Relaxed structures from a DFT study of amorphous Ru54Ta36C10; melt-quenched

They can include metastable forms, forms that only their symmetry keeps from distorting, and reference structures, such as a clean host or a free molecule. Many lattices were held, and may come from another functional. Learned potentials proposed many of the starting structures, and made any amorphous part.

A cell of the glass (14 C, 76 Ru and 50 Ta atoms), relaxed in PBEsol with its volume free:
140
Lattice="12.6338 0 0 0 12.6338 0 0 0 12.6338" pbc="T T T"
Ta 10.942 1.65 0.055
Ru 12.245 8.726 0.113
Ta 11.042 11.178 0.101
Ru 0.664 0.293 0.196
Ru 5.532 2.212 0.153
C 6.871 0.419 0.298
Ru 7.154 10.937 0.275
Ta 7.973 6.626 0.434
Ru 9.293 9.016 0.449
Ta 1.083 2.731 0.646
Ru 3.36 4.143 0.885
Ru 8.817 0.35 1.023
Ta 4.706 9.717 1.018
Ru 8.144 3.057 1.103
Ru 10.917 6.57 1.115
C 10.263 3.475 1.159
Ru 1.086 5.626 1.211
Ru 5.156 12.338 1.278
Ru 3.244 1.565 1.45
Ta 6.015 4.548 1.434
Ru 5.114 7.062 1.379
Ta 1.195 10.487 1.399
Ru 7.066 8.811 2.089
Ru 2.625 8.337 2.181
Ta 8.973 10.761 2.277
Ta 11.877 4.258 2.415
Ru 11.388 9.829 2.399
Ta 9.154 4.94 2.522
Ta 6.683 1.43 2.563
Ta 0.284 7.547 2.609
Ta 11.538 12.444 2.632
Ru 10.094 1.982 2.662
Ta 3.331 5.892 2.847
Ta 1.694 0.397 2.915
Ru 4.57 3.196 2.933
Ru 3.319 10.896 2.873
Ru 1.929 3.494 3.021
Ru 7.077 6.303 3.002
Ta 9.341 7.86 3.051
Ta 6.124 10.994 3.259
Ru 4.338 0.611 3.727
Ru 8.647 0.088 3.762
Ta 4.856 8.344 3.807
Ru 12.455 2.217 3.902
Ru 7.455 3.49 3.939
Ru 11.017 6.175 4.058
Ta 1.078 10.434 4.373
Ru 10.29 3.666 4.658
C 0.161 7.042 4.743
Ru 11.595 8.728 4.699
Ru 9.249 10.207 4.734
Ta 0.644 4.906 4.909
Ru 7.306 8.22 4.852
C 4.126 6.593 5.01
C 5.052 11.863 5.019
Ru 3.431 4.573 5.066
Ru 5.878 5.662 5.121
Ru 6.647 0.47 5.164
Ta 10.518 0.848 5.214
Ta 2.438 2.106 5.217
Ru 8.547 5.681 5.166
Ta 2.27 7.619 5.189
Ta 5.357 2.721 5.257
Ru 0.514 0.194 5.406
Ru 3.952 10.245 5.482
C 8.654 3.593 5.699
Ta 6.768 10.523 5.994
Ta 9.553 7.935 6.11
C 2.121 9.59 6.11
Ru 11.318 10.973 6.071
Ru 4.122 0.324 6.454
Ta 12.207 2.755 6.533
Ru 5.159 8.043 6.472
Ru 11.863 6.744 6.57
Ru 8.768 12.214 6.61
Ru 7.03 3.77 6.798
C 12.432 4.802 6.981
Ta 0.245 9.097 6.951
Ru 9.589 2.336 7.084
Ru 1.813 4.165 7.061
Ta 2.01 11.565 7.126
Ta 10.156 4.95 7.173
Ta 4.033 5.862 7.303
Ta 7.209 6.271 7.368
Ru 4.289 2.958 7.459
Ta 6.396 1.084 7.686
Ru 1.749 1.513 7.671
Ru 7.396 8.822 7.675
Ta 11.885 0.27 7.885
Ru 1.513 6.723 7.916
Ta 3.033 8.716 7.91
Ta 9.972 10.394 8.152
Ta 4.847 11.017 8.293
Ru 9.542 7.612 8.617
C 8.827 5.697 8.727
Ru 7.327 11.115 8.751
Ru 0.029 10.547 8.895
Ta 8.997 0.608 8.984
Ru 3.843 0.673 9.119
Ta 8.056 3.648 9.186
Ta 0.014 4.604 9.167
Ru 5.611 4.981 9.156
Ta 11.945 7.704 9.324
Ta 5.599 7.916 9.292
Ta 2.812 3.482 9.37
C 7.228 1.565 9.575
Ru 2.713 10.673 9.686
Ru 10.533 2.663 9.774
Ru 3.342 6.374 9.844
Ru 10.406 5.361 9.887
Ta 1.416 0.223 9.953
Ru 5.465 2.449 10.008
C 1.262 6.323 9.956
Ru 1.52 8.382 10.134
Ru 7.734 6.484 10.259
Ta 8.187 9.3 10.385
Ru 11.473 12.541 10.384
Ru 0.334 2.439 10.548
Ru 10.811 9.73 10.577
Ru 5.109 10.052 10.763
Ta 6.253 12.456 10.756
C 9.932 1.012 10.923
C 4.101 8.07 10.974
C 4.531 1.019 11.136
Ru 8.99 11.664 11.198
Ru 4.271 4.277 11.307
Ru 1.665 4.644 11.356
Ru 10.087 7.348 11.414
Ru 0.633 10.654 11.396
Ta 8.066 1.784 11.537
Ru 2.809 1.993 11.503
Ru 5.376 6.466 11.465
Ru 12.527 6.523 11.518
Ru 6.891 4.291 11.581
Ta 9.383 4.442 11.947
Ru 2.831 9.434 12.05
Ta 3.373 12.059 12.055
Ru 6.69 8.491 12.194
Ru 11.834 4.198 12.395
Ta 2.853 6.924 12.496

A cell of the glass (14 C, 76 Ru and 50 Ta atoms), relaxed in PBEsol with its volume free:
140
Lattice="12.6421 0 0 0 12.6421 0 0 0 12.6421" pbc="T T T"
Ta 8.835 5.71 0.158
Ta 11.801 2.164 0.344
Ru 2.203 8.774 0.291
Ta 7.339 1.467 0.503
Ru 12.156 12.393 0.538
Ta 4.267 10.333 0.755
Ta 7.542 11.043 0.778
Ru 5.775 5.604 0.939
Ru 6.548 8.336 1.021
C 3.386 12.374 1.05
Ta 1.993 1.441 1.076
Ru 5.254 2.866 1.121
Ta 0.718 4.558 1.218
Ru 1.653 11.201 1.226
Ru 10.19 10.579 1.39
Ru 10.63 4.602 1.499
C 8.345 7.432 1.485
Ru 5.364 0.202 1.661
Ru 7.698 3.981 1.746
Ta 9.851 0.438 1.939
Ru 0.188 8.937 1.946
Ta 3.42 4.685 2.036
Ru 1.864 6.903 2.003
C 0.343 2.662 2.108
Ru 12.111 6.573 2.675
Ru 5.649 10.237 2.807
Ru 9.593 2.761 2.883
Ta 9.611 6.336 2.936
Ru 7.107 6.502 2.91
Ta 4.653 7.686 2.913
Ta 8.405 9.13 2.88
Ru 7.701 12.048 2.909
Ru 2.585 9.433 3.058
Ru 12.054 1.243 3.177
Ta 12.571 11.15 3.165
Ta 3.224 11.927 3.242
Ru 6.961 1.978 3.265
Ru 5.695 4.293 3.334
Ta 4.276 2.08 3.426
Ru 10.776 8.793 3.446
Ru 1.844 2.905 3.455
C 2.984 6.192 3.551
Ta 11.859 4.013 3.682
C 10.254 1.243 4.096
Ru 10.122 11.658 4.176
Ru 5.508 12.406 4.186
Ru 8.163 4.437 4.447
Ru 1.191 5.588 4.516
Ta 0.457 8.267 4.611
Ru 6.581 8.55 4.603
Ru 1.278 0.233 4.721
Ru 7.797 10.723 5.019
Ta 3.608 4.618 5.063
Ru 3.101 7.527 5.107
Ta 8.328 1.093 5.188
Ru 5.763 6.055 5.161
Ru 10.798 6.5 5.165
Ru 4.444 10.123 5.172
Ru 10.184 3.222 5.486
Ta 1.923 10.544 5.49
Ru 0.316 2.677 5.575
Ta 8.228 6.779 5.592
Ru 2.916 2.083 5.718
Ta 10.06 9.244 5.735
Ta 11.345 0.717 5.881
Ru 5.62 1.627 5.887
C 0.218 6.583 5.99
Ru 3.784 12.379 6.295
Ta 6.596 3.888 6.365
Ru 12.136 10.702 6.372
Ru 6.423 11.927 6.551
Ta 11.88 4.75 6.827
Ta 5.292 8.127 6.768
Ru 9.253 11.879 6.843
C 3.442 7.111 7.103
Ru 1.826 6 7.168
Ru 7.654 9.032 7.156
Ta 1.303 0.415 7.297
Ru 8.872 4.517 7.305
Ru 1.836 3.537 7.363
Ru 4.279 3.014 7.613
Ta 12.256 7.916 7.579
Ta 2.479 9.028 7.576
Ru 4.742 5.555 7.695
Ru 9.721 7.217 7.732
Ru 7.618 1.536 7.75
Ru 10.115 2.086 7.805
Ru 4.755 10.432 7.897
Ta 7.123 6.216 8.29
Ru 11.608 0.048 8.4
Ta 10.184 10.217 8.444
Ru 0.038 2.385 8.542
Ta 5.18 0.591 8.554
C 11.203 6.189 8.571
Ta 7.125 10.903 8.869
Ru 2.784 11.894 8.9
Ru 6.418 3.549 9.043
Ta 0.472 10.566 8.952
Ru 10.944 4.198 9.148
Ta 3.297 7.166 9.323
C 7.226 0.373 9.438
Ru 2.79 4.692 9.438
Ru 5.763 8.234 9.371
Ru 9.261 12.61 9.372
Ta 2.759 1.966 9.467
Ta 0.371 5.887 9.595
Ta 8.462 8.358 9.669
C 4.427 3.369 9.807
Ta 8.704 4.281 10.103
Ru 1.01 8.345 10.315
Ru 11.128 8.763 10.302
Ta 3.685 9.895 10.331
Ru 10.775 1.866 10.402
Ru 10.112 6.471 10.426
Ta 5.195 5.377 10.532
Ru 8.046 1.862 10.57
Ta 0.588 0.662 10.672
Ru 11.318 11.584 10.674
Ru 5.418 1.991 10.967
Ru 0.826 3.395 11.044
Ru 8.939 10.512 11.084
Ru 7.279 6.747 11.163
C 2.764 8.034 11.205
Ru 1.509 11.014 11.275
Ru 6.568 12.315 11.296
Ta 6.484 9.524 11.406
C 5.015 11.048 11.467
Ta 3.669 0.084 11.582
C 2.195 1.812 11.59
Ru 11.451 4.627 11.724
Ta 3.512 3.443 11.936
Ru 6.937 3.966 11.877
Ta 2.123 6.034 11.908
Ru 9.521 0.194 12.104
Ta 4.594 7.557 12.161
Ta 12.133 9.835 12.354
C 4.048 5.507 12.511
Ru 9.448 2.877 12.592
Ta 11.912 6.93 12.584
Ta 9.393 8.547 12.624

A cell of the glass (14 C, 76 Ru and 50 Ta atoms), relaxed in PBEsol with its volume free:
140
Lattice="12.6162 0 0 0 12.6162 0 0 0 12.6162" pbc="T T T"
C 7.835 0.2 0.019
Ru 5.693 8.145 0.379
Ta 9.857 0.942 0.513
Ru 8.665 8.155 0.692
Ru 1.353 10.605 0.749
C 4.132 12.43 0.703
Ru 8.676 3.36 0.978
Ta 1.679 6.119 0.988
Ta 8.433 10.896 0.997
Ta 2.058 0.572 1.131
Ru 3.08 8.329 1.06
Ru 1.24 3.23 1.214
Ru 3.715 3.324 1.431
Ta 4.648 10.392 1.35
Ru 11.33 3.887 1.488
Ta 4.43 5.872 1.519
Ta 6.344 3.365 1.702
Ru 7.24 0.923 1.785
Ta 9.654 5.648 1.86
Ru 0.609 8.394 1.894
Ta 11.309 11.36 1.98
Ru 6.868 6.491 2.082
Ru 10.678 8.393 2.175
Ru 12.307 1.463 2.338
Ru 7.042 9.165 2.383
Ta 4.698 0.786 2.544
C 10.502 0.664 2.635
Ru 12.211 6.104 2.68
Ru 4.684 8.027 3.123
Ru 2.424 9.926 3.111
Ta 9.67 2.62 3.209
Ru 1.119 12.066 3.198
Ru 2.115 4.825 3.259
Ru 6.55 11.452 3.323
Ru 2.376 2.011 3.375
Ru 7.731 4.389 3.691
C 3.786 6.029 3.659
Ta 12.452 3.655 3.768
Ta 8.557 7.29 3.805
Ta 9.312 9.891 3.758
Ta 8.865 12.52 3.773
Ta 4.423 3.693 3.858
Ru 12.426 9.871 3.856
Ta 2.077 7.504 4.028
Ta 6.899 1.929 4.377
C 4.841 12.292 4.365
Ru 11.438 12.315 4.358
Ru 10.273 5.241 4.479
Ta 5.852 6.264 4.487
Ta 4.421 10.12 4.521
Ta 11.438 7.608 4.68
Ru 6.906 8.99 5.015
Ru 0.603 1.381 5.052
Ta 2.73 12.288 5.127
Ru 4.492 1.529 5.388
Ru 0.544 5.73 5.4
Ru 3.5 5.462 5.63
C 0.748 7.792 5.834
C 9.991 12.124 5.823
Ta 1.879 3.417 5.869
Ru 6.11 3.916 5.853
Ru 7.913 5.896 5.948
Ta 6.264 11.807 5.92
Ru 10.788 1.515 6.014
Ru 4.511 8.057 6.053
Ta 11.2 10.23 6.105
Ta 8.818 3.344 6.151
Ru 9.419 8.142 6.236
Ta 1.746 9.719 6.208
Ru 8.339 0.742 6.29
Ru 11.502 3.957 6.334
Ru 8.611 10.665 6.27
C 6.56 7.481 6.366
Ru 0.295 12.262 6.837
Ru 2.362 1.141 7.243
Ru 4.113 10.309 7.241
Ru 4.056 3.352 7.276
Ta 2.325 7.046 7.262
Ru 6.332 1.838 7.374
Ta 10.016 5.772 7.456
Ta 5.383 5.934 7.471
Ru 4.563 0.058 7.716
Ru 12.538 2.103 7.668
Ta 12.159 7.753 7.676
Ta 6.545 9.224 7.722
Ru 0.604 5.034 7.949
Ru 7.509 4.342 8.144
Ta 10.341 12.444 8.069
Ru 7.811 7.044 8.334
Ru 7.44 11.939 8.323
Ru 12.326 10.312 8.382
Ru 2.115 11.348 8.485
Ru 10.245 3.348 8.597
Ta 9.402 9.577 8.585
Ta 2.119 3.157 8.965
Ru 3.313 5.475 9.044
Ru 4.413 8.108 9.045
Ta 8.271 1.912 9.142
Ru 1.69 8.791 9.093
Ta 5.176 3.315 9.522
Ta 0.395 0.435 9.619
C 7.531 10.22 9.597
Ru 3.397 0.749 9.687
Ru 11.396 5.682 9.68
Ru 5.961 0.834 9.868
Ta 5.403 10.955 9.883
Ru 12.341 3.225 9.965
Ru 5.764 5.937 9.985
Ta 1.237 6.407 10.175
C 7.624 6.429 10.223
Ru 11.728 8.546 10.229
Ru 10.599 1.27 10.335
Ru 11.01 11.202 10.331
Ta 9.573 7.132 10.467
C 3.388 2.515 10.6
Ru 7.789 4.095 10.563
Ta 6.688 8.474 10.691
Ta 8.466 12.051 10.723
Ru 1.032 10.692 10.762
Ru 9.091 9.654 11.234
Ta 3.534 9.242 11.255
Ru 1.709 1.701 11.515
Ta 10.117 4.188 11.542
Ru 3.755 6.63 11.505
Ru 3.217 11.85 11.638
Ta 2.901 4.278 11.678
Ru 7.24 1.976 11.835
Ru 0.28 4.63 11.936
Ru 1.227 8.282 11.865
C 5.464 10.051 11.927
Ru 5.504 4.266 12.07
Ta 4.592 1.684 12.166
Ru 11.955 2.304 12.303
Ta 7.498 5.955 12.33
Ru 6.001 12.073 12.314
Ru 12.284 12.435 12.291
C 9.597 6.321 12.425
Ta 11.676 6.732 12.541
Ta 11.52 9.623 12.509
C 10.349 11.489 12.463
